DFT results

Formula & Space group & System & Theory & Remark & Indium-115 isotropic HFC constant [MHz] & b(¹¹⁵In) (A∥ = a + 2b) [MHz] \\
\hline
bixbyite In2O3 & Ia-3 & Sn on In's site next to Zn on In's site, charge +1, spin 1/2, on the In site with 6 O at a mean 2.19 Å and the In site with 6 O at a mean 2.19 Å, about C1 symmetry, nucleus: In with 6 O at 2.15 to 2.27 Å, 2.27 Å from the atom with the most spin & DD-PBE0 on HSE06 geometries & a lower, rearranged state exists; the isotropic part lacks core polarization & -56.5 & -1.84 \\